DFT results

Calculations on ZnO (P63mc) with r2SCAN meta-GGA (remark: signs depend on the cell's orientation) yield an electronic contribution to the electro-optic coefficient r33 of 4.81 pm/V, an electronic contribution to the electro-optic coefficient r13 of -2.21 pm/V and an electronic contribution to the electro-optic coefficient r51 of -2.20 pm/V.

With r2SCAN meta-GGA, we obtain for monoclinic Zn2(BO3)(OH) (P21) (remark: signs depend on the cell's orientation) an electronic contribution to the electro-optic coefficient r32 of -0.42 pm/V, an electronic contribution to the electro-optic coefficient r12 of -0.15 pm/V, an electronic contribution to the electro-optic coefficient r43 of -0.42 pm/V, an electronic contribution to the electro-optic coefficient r63 of -0.37 pm/V, an electronic contribution to the electro-optic coefficient r22 of 0.13 pm/V and an electronic contribution to the electro-optic coefficient r52 of -0.38 pm/V.

Calculations on rhombohedral Mg2AlVO6 (R3) with r2SCAN meta-GGA (remark: signs depend on the cell's orientation) yield an electronic contribution to the electro-optic coefficient r33 of -3.01 pm/V, an electronic contribution to the electro-optic coefficient r13 of 0.91 pm/V, an electronic contribution to the electro-optic coefficient r51 of 0.91 pm/V, an electronic contribution to the electro-optic coefficient r22 of 0.99 pm/V, an electronic contribution to the electro-optic coefficient r11 of 0.23 pm/V and an electronic contribution to the electro-optic coefficient r41 of 0.00 pm/V.

Calculations on monoclinic TeOF2 (P21) with r2SCAN meta-GGA (remark: signs depend on the cell's orientation) yield an electronic contribution to the electro-optic coefficient r32 of 0.45 pm/V, an electronic contribution to the electro-optic coefficient r12 of 0.03 pm/V, an electronic contribution to the electro-optic coefficient r52 of -0.37 pm/V, an electronic contribution to the electro-optic coefficient r22 of 0.54 pm/V, an electronic contribution to the electro-optic coefficient r43 of 0.42 pm/V and an electronic contribution to the electro-optic coefficient r41 of -0.35 pm/V.

Calculations on Sr3As4 (Fdd2) with r2SCAN and r2SCAN+rVV10 (remark: signs depend on the cell's orientation) yield an electronic contribution to the electro-optic coefficient r33 of -1.34 pm/V, an electronic contribution to the electro-optic coefficient r42 of -1.05 pm/V, an electronic contribution to the electro-optic coefficient r51 of -1.39 pm/V, an electronic contribution to the electro-optic coefficient r23 of -0.98 pm/V and an electronic contribution to the electro-optic coefficient r13 of -1.00 pm/V.

With r2SCAN meta-GGA, we obtain for hexagonal BaSnGe3O9 (P-6c2) (remark: signs depend on the cell's orientation) an electronic contribution to the electro-optic coefficient r22 of -0.12 pm/V.

Calculations on LiNbO3-type MgSnO3 with r2SCAN meta-GGA (remark: signs depend on the cell's orientation) yield an electronic contribution to the electro-optic coefficient r13 of 0.07 pm/V, an electronic contribution to the electro-optic coefficient r22 of -0.44 pm/V, an electronic contribution to the electro-optic coefficient r33 of 1.07 pm/V and an electronic contribution to the electro-optic coefficient r51 of 0.07 pm/V.

With r2SCAN meta-GGA, we obtain for tetragonal Y2VO4(AsO4) (I-4m2) (remark: signs depend on the cell's orientation) an electronic contribution to the electro-optic coefficient r13 of -0.35 pm/V and an electronic contribution to the electro-optic coefficient r51 of -0.30 pm/V.

Calculations on monoclinic SrAlSiN3 (P21) with r2SCAN meta-GGA (remark: signs depend on the cell's orientation) yield an electronic contribution to the electro-optic coefficient r22 of 0.88 pm/V, an electronic contribution to the electro-optic coefficient r61 of -0.38 pm/V, an electronic contribution to the electro-optic coefficient r41 of -0.03 pm/V, an electronic contribution to the electro-optic coefficient r63 of -0.03 pm/V, an electronic contribution to the electro-optic coefficient r52 of -0.04 pm/V and an electronic contribution to the electro-optic coefficient r32 of -0.29 pm/V.

With r2SCAN meta-GGA, we obtain for SrAlON (Pca21) (remark: signs depend on the cell's orientation) an electronic contribution to the electro-optic coefficient r33 of -0.99 pm/V, an electronic contribution to the electro-optic coefficient r42 of 0.36 pm/V, an electronic contribution to the electro-optic coefficient r23 of 0.35 pm/V, an electronic contribution to the electro-optic coefficient r51 of 0.23 pm/V and an electronic contribution to the electro-optic coefficient r13 of 0.23 pm/V.

With r2SCAN meta-GGA, we obtain for monoclinic Cd5(BO3)3Cl (Cm) (remark: signs depend on the cell's orientation) an electronic contribution to the electro-optic coefficient r13 of 0.37 pm/V, an electronic contribution to the electro-optic coefficient r11 of 0.54 pm/V, an electronic contribution to the electro-optic coefficient r62 of -0.75 pm/V, an electronic contribution to the electro-optic coefficient r33 of 0.20 pm/V, an electronic contribution to the electro-optic coefficient r31 of 0.49 pm/V and an electronic contribution to the electro-optic coefficient r23 of -0.52 pm/V.

With r2SCAN and r2SCAN+rVV10, we obtain for MgHg2CdS4 (I-42m) (remark: signs depend on the cell's orientation) an electronic contribution to the electro-optic coefficient r41 of -2.82 pm/V and an electronic contribution to the electro-optic coefficient r63 of -2.72 pm/V.

Calculations on cubic In4AsP3 (P-43m) with r2SCAN and r2SCAN+rVV10 (remark: signs depend on the cell's orientation) yield an electronic contribution to the electro-optic coefficient r41 of 3.65 pm/V.

With r2SCAN and r2SCAN+rVV10, we obtain for hexagonal Na3Sr3GaP4 (P63mc) (remark: signs depend on the cell's orientation) an electronic contribution to the electro-optic coefficient r33 of -1.62 pm/V, an electronic contribution to the electro-optic coefficient r13 of 1.24 pm/V and an electronic contribution to the electro-optic coefficient r51 of 1.14 pm/V.

With r2SCAN meta-GGA, we obtain for rhombohedral KNO3 (R3m) (remark: signs depend on the cell's orientation) an electronic contribution to the electro-optic coefficient r22 of -1.15 pm/V, an electronic contribution to the electro-optic coefficient r13 of 0.13 pm/V, an electronic contribution to the electro-optic coefficient r33 of 0.23 pm/V and an electronic contribution to the electro-optic coefficient r51 of 0.18 pm/V.

With r2SCAN meta-GGA, we obtain for monoclinic Ag2In2GeS6 (Cc) (remark: signs depend on the cell's orientation) an electronic contribution to the electro-optic coefficient r11 of -0.65 pm/V, an electronic contribution to the electro-optic coefficient r42 of -0.81 pm/V, an electronic contribution to the electro-optic coefficient r53 of 0.63 pm/V, an electronic contribution to the electro-optic coefficient r31 of 0.62 pm/V, an electronic contribution to the electro-optic coefficient r23 of -0.86 pm/V and an electronic contribution to the electro-optic coefficient r13 of -0.38 pm/V.

Calculations on triclinic SrWN3 (P1) with r2SCAN meta-GGA (remark: signs depend on the cell's orientation) yield an electronic contribution to the electro-optic coefficient r11 of -0.85 pm/V, an electronic contribution to the electro-optic coefficient r33 of 3.16 pm/V, an electronic contribution to the electro-optic coefficient r13 of 2.27 pm/V, an electronic contribution to the electro-optic coefficient r51 of 2.97 pm/V, an electronic contribution to the electro-optic coefficient r32 of 0.74 pm/V and an electronic contribution to the electro-optic coefficient r53 of 2.48 pm/V.

With r2SCAN meta-GGA, we obtain for rhombohedral CaLa2HfO6 (R3) (remark: signs depend on the cell's orientation) an electronic contribution to the electro-optic coefficient r13 of -0.27 pm/V, an electronic contribution to the electro-optic coefficient r11 of -0.16 pm/V, an electronic contribution to the electro-optic coefficient r22 of -0.17 pm/V, an electronic contribution to the electro-optic coefficient r33 of 0.15 pm/V, an electronic contribution to the electro-optic coefficient r51 of -0.28 pm/V and an electronic contribution to the electro-optic coefficient r41 of 0.00 pm/V.

Calculations on cubic Tl3VS4 (I-43m) with r2SCAN and r2SCAN+rVV10 (remark: signs depend on the cell's orientation) yield an electronic contribution to the electro-optic coefficient r41 of -1.27 pm/V.

Calculations on monoclinic Al3AsSe3 (Cm) with r2SCAN and r2SCAN+rVV10 (remark: signs depend on the cell's orientation) yield an electronic contribution to the electro-optic coefficient r42 of 1.21 pm/V, an electronic contribution to the electro-optic coefficient r11 of -1.96 pm/V, an electronic contribution to the electro-optic coefficient r23 of 1.19 pm/V, an electronic contribution to the electro-optic coefficient r31 of 0.95 pm/V, an electronic contribution to the electro-optic coefficient r53 of 0.94 pm/V and an electronic contribution to the electro-optic coefficient r51 of -0.82 pm/V.

Calculations on triclinic Ag2InAsS4 (P1) with r2SCAN meta-GGA (remark: signs depend on the cell's orientation) yield an electronic contribution to the electro-optic coefficient r11 of 5.98 pm/V, an electronic contribution to the electro-optic coefficient r32 of 4.61 pm/V, an electronic contribution to the electro-optic coefficient r43 of 4.68 pm/V, an electronic contribution to the electro-optic coefficient r31 of 2.07 pm/V, an electronic contribution to the electro-optic coefficient r12 of 1.62 pm/V and an electronic contribution to the electro-optic coefficient r53 of 2.49 pm/V.

With r2SCAN and r2SCAN+rVV10, we obtain for hexagonal Ba3Sb2P (P-62m) (remark: signs depend on the cell's orientation) an electronic contribution to the electro-optic coefficient r11 of 1.58 pm/V.

Calculations on α-ZnP2 (P43212) with r2SCAN meta-GGA (remark: signs depend on the cell's orientation) yield an electronic contribution to the electro-optic coefficient r41 of 0.00 pm/V.

Calculations on BaSi6N8 (Imm2) with r2SCAN meta-GGA (remark: signs depend on the cell's orientation) yield an electronic contribution to the electro-optic coefficient r33 of 0.99 pm/V, an electronic contribution to the electro-optic coefficient r23 of -0.16 pm/V, an electronic contribution to the electro-optic coefficient r42 of -0.15 pm/V, an electronic contribution to the electro-optic coefficient r51 of -0.14 pm/V and an electronic contribution to the electro-optic coefficient r13 of -0.14 pm/V.

With r2SCAN meta-GGA, we obtain for cubic SnWO4 (P213) (remark: signs depend on the cell's orientation) an electronic contribution to the electro-optic coefficient r41 of -0.05 pm/V.

Calculations on tetragonal Ag2WSe4 (I-42m) with r2SCAN and r2SCAN+rVV10 (remark: signs depend on the cell's orientation) yield an electronic contribution to the electro-optic coefficient r41 of -3.79 pm/V and an electronic contribution to the electro-optic coefficient r63 of -3.36 pm/V.

Calculations on cubic Y5AgSe8 (F-43m) with r2SCAN and r2SCAN+rVV10 (remark: signs depend on the cell's orientation) yield an electronic contribution to the electro-optic coefficient r41 of -0.99 pm/V.

Calculations on orthorhombic RbCu2TaSe4 (Ama2) with r2SCAN and r2SCAN+rVV10 (remark: signs depend on the cell's orientation) yield an electronic contribution to the electro-optic coefficient r51 of -1.30 pm/V, an electronic contribution to the electro-optic coefficient r23 of 1.39 pm/V, an electronic contribution to the electro-optic coefficient r42 of 1.15 pm/V, an electronic contribution to the electro-optic coefficient r13 of -1.48 pm/V and an electronic contribution to the electro-optic coefficient r33 of 0.31 pm/V.

Calculations on LuGaO3 (P63cm) with r2SCAN meta-GGA (remark: signs depend on the cell's orientation) yield an electronic contribution to the electro-optic coefficient r33 of -0.22 pm/V, an electronic contribution to the electro-optic coefficient r51 of 0.12 pm/V and an electronic contribution to the electro-optic coefficient r13 of 0.12 pm/V.

Calculations on tetragonal CdBeSe2 (I-42d) with r2SCAN meta-GGA (remark: signs depend on the cell's orientation) yield an electronic contribution to the electro-optic coefficient r63 of -1.55 pm/V and an electronic contribution to the electro-optic coefficient r41 of -1.67 pm/V.

With r2SCAN and r2SCAN+rVV10, we obtain for monoclinic PS3F (Pc) (remark: signs depend on the cell's orientation) an electronic contribution to the electro-optic coefficient r11 of -9.12 pm/V, an electronic contribution to the electro-optic coefficient r21 of 0.83 pm/V, an electronic contribution to the electro-optic coefficient r42 of -0.44 pm/V, an electronic contribution to the electro-optic coefficient r33 of -0.71 pm/V, an electronic contribution to the electro-optic coefficient r51 of -0.32 pm/V and an electronic contribution to the electro-optic coefficient r62 of 0.78 pm/V.

With r2SCAN meta-GGA, we obtain for Sr3Ga3Ge2NbO14 (P321) (remark: signs depend on the cell's orientation) an electronic contribution to the electro-optic coefficient r11 of 0.41 pm/V and an electronic contribution to the electro-optic coefficient r41 of 0.00 pm/V.